formula & space group & method & electrons per atom (filled shells, Ga 4p) & band centre from the Fermi level (filled shells, Ga 4p) [eV] \\
\hline
monoclinic Sc$_{4}$Co$_{4}$Ga & C2/m & DFT (r2SCAN) & 2.7 & -2.94 \\